NiWO4 (P2/c), (001) surface, 7.3 Å film; HSEsol (remark: not the ground state); max. atomic spin moment m<sub>s</sub>: 1.671 Bohr magnetons
rutile MnF2 (P42/mnm); GGA-PBEsol; max. atomic spin moment m<sub>s</sub>: 4.101 Bohr magnetons; vs observed: ordered moment = 5 μB (rutile, for Mn)
Ba2FeNbO6 (P4/mmm); HSE03 (remark: not the ground state); max. atomic spin moment m<sub>s</sub>: 4.007 Bohr magnetons
CuC<sub>2</sub>N<sub>2</sub>S<sub>2</sub> (P-1), 2D slab, 1-layer slab; PBE+D3(BJ) (remark: not the ground state); max. atomic spin moment m<sub>s</sub>: 0.422 Bohr magnetons